| Crystal | Symmetry | Theory | Remark | Result |
|---|---|---|---|---|
| ZnMg<sub>2</sub>Ca | No. 129 | r2SCAN meta-GGA | - | colour parameter L* 93; a* value -2; color parameter b* 4; chroma (C*<sub>ab</sub>) 5 |
| Pd<sub>4</sub>Sr<sub>3</sub>As<sub>4</sub> | No. 71 | r2SCAN meta-GGA | - | N(E<sub>F</sub>) 0.49 per eV per atom |
| BaGeTeO<sub>6</sub> | No. 188 | r2SCAN meta-GGA | - | number of electrons in occupied 5p states per Ba atom 5.9; occupied Ba 5p band centre relative to the VBM -9.63 eV; number of electrons in occupied 4s states per Ge atom 0.6; occupied Ge 4s band centre relative to the VBM -7.01 eV; number of electrons in occupied 4p states per Ge atom 0.9; occupied Ge 4p band centre relative to the VBM -3.95 eV |
| Th<sub>2</sub>LaK<sub>3</sub>Te<sub>6</sub> | No. 12 | r2SCAN+rVV10 | - | mean K Bader volume 22.0 Å^3; mean La Bader volume 24.6 Å^3; mean Th Bader volume 25.5 Å^3; mean Te Bader volume 49.5 Å^3 |
| Cm<sub>2</sub>Sn<sub>2</sub>O<sub>7</sub> | No. 227 | r2SCAN meta-GGA | - | ⟨V<sub>Bader</sub>⟩(Cm) 17.0 Å^3; mean Sn Bader volume 10.1 Å^3; mean O Bader volume 13.4 Å^3 |
| Zn<sub>2</sub>Zr<sub>2</sub>C | No. 166 | r2SCAN meta-GGA | - | magnitude of C<sub>Q</sub>(Zn) 10.5 MHz; frequency of the uppermost Zn NQR line 3.15 MHz; carbon electric field gradient (V<sub>zz</sub>) 0.43 ×10²¹ V/m²; EFG asymmetry (C) 0.00 |
| C<sub>11</sub>H<sub>16</sub>O<sub>2</sub> | No. 4 | HSE06 hybrid DFT | - | theoretical minimum direct band gap 4.85 eV; bandgap calculated with spin–orbit coupling (SOC) 4.81 eV |
| V<sub>3</sub>Ag<sub>2</sub>TeS<sub>6</sub> | No. 38 | r2SCAN meta-GGA | - | average Bader charge of Ag 0.35 e; average Bader charge of V 1.45 e; average Bader charge of Te 0.12 e; average Bader charge of S -0.86 e |
| FeMoVNb | No. 216 | r2SCAN meta-GGA | - | number of electrons in occupied 3d states per Fe atom 6.7; DOS-weighted average of E − E<sub>F</sub> over occupied Fe 3d states -2.68 eV |
| NpMoO<sub>6</sub>H<sub>2</sub> | No. 2 | r2SCAN meta-GGA | - | theoretical bandgap energy 0.60 eV |
| Pd<sub>3</sub>NiTi<sub>2</sub>HfAs<sub>4</sub> | No. 6 | r2SCAN meta-GGA | metallic, and in good metals electrons carry most of the heat | B/G ratio 2.41; longitudinal sound velocity 5.02 km s⁻¹; transverse wave speed c<sub>T</sub> 2.60 km s⁻¹; mean sound velocity v<sub>m</sub> 2.91 km s⁻¹; Debye temperature 340 K; minimal lattice thermal conductivity (k<sub>min</sub>) 0.88 W m⁻¹ K⁻¹ |
| MnPbRb<sub>2</sub>Cl<sub>6</sub> | No. 225 | r2SCAN+U+rVV10 | - | conduction-band effective mass 0.59 m_e |